{"compound": "SrIn2N2", "space_group": "R-3m", "method": "AMSET without the carriers' screening of phonons (r²SCAN's bands fitted to HSE06's, with spin-orbit coupling)", "mobility of holes at 300 K by AMSET [cm²/(V s)]": 204, "peak power factor with holes at 300 K by AMSET [μW/(cm K²)]": 9.4, "Seebeck coefficient with 10¹⁹ holes per cm³ at 300 K by AMSET [μV/K]": 257, "peak figure of merit with holes at 300 K for an assumed lattice": 0.27, "mobility of holes at 300 K by AMSET along the second-best axis [cm²/(V s)]": 27, "rate at which polar phonons scatter holes in the pure crystal at 300 K [per ps]": 19.5}
{"compound": "Nb2Mn3Ir", "space_group": "P63/mmc", "method": "r²SCAN", "bulk modulus [GPa]": 164}
{"compound": "Pd4Si", "space_group": "I4/m", "method": "r²SCAN", "root-mean-square Fermi velocity [10⁵ m/s]": 6.06, "plasma frequency along a [eV]": 5.76, "plasma frequency along b [eV]": 5.76, "plasma frequency along c [eV]": 5.26}
{"compound": "RuRh2", "space_group": "I4/mmm", "method": "r²SCAN+rVV10", "width of the hyperbolic range of photon energy [eV]": 0.00, "chroma C*": 3, "lightness L*": 92, "redness a*": -1, "yellowness b*": 2, "least plasma energy over polarisations [eV]": 7.21}
{"compound": "BaCdPF", "space_group": "P4/nmm", "method": "G0W0 with spin-orbit coupling", "theoretical band gap [eV]": 2.1}
{"compound": "CsCl-type CaTl", "space_group": "Pm-3m", "system": "(211) surface plane", "method": "r²SCAN+rVV10", "surface energy [J/m²]": 0.8}
{"compound": "tetragonal Ru2Ge3", "method": "HSE", "theoretical least direct gap [eV]": 0.78, "theoretical band gap with spin-orbit coupling [eV]": 0.78, "experiment": "band gap = 0.34 eV (tetragonal (high-temperature), high-temperature phase, from resistivity, resistivity vs temperature), band gap = 0.34 eV (tetragonal high-temperature phase, high-temperature phase, gap derived from resistivity, resistivity vs temperature)"}
{"compound": "Ta2Nb2C3", "space_group": "C2/m", "system": "(101) surface", "method": "r²SCAN", "surface energy [J/m²]": 2.2}
{"compound": "Ti2GeO6", "space_group": "P-31m", "method": "B3LYP", "remark": "without LO-TO splitting", "top optical phonon [cm⁻¹]": 746}
{"compound": "Hf3ZrN2", "space_group": "C2/m", "method": "r²SCAN with the coupling to phonons", "Sommerfeld coefficient γ in r2SCAN [mJ/(mol K²)]": 16.11}
{"compound": "LaCu3S3", "space_group": "R-3", "method": "r²SCAN", "bulk modulus [GPa]": 79}
{"compound": "Ag2Sn2Te3", "space_group": "P21/c", "method": "Meep, on r²SCAN+rVV10", "wire-grid extinction ratio at 248 nm [dB]": 20.9, "wire-grid transmittance at 248 nm [%]": 44}